Computed values

elementary step COOH* + * → CO* + OH* on Si-terminated Mo5Si3(110) by optB88-vdW//rev-vdW-DF2 (remark: the same calculation in rev-vdW-DF2 missed its lab check) => activation barrier from the adsorbed reactant 0.39 eV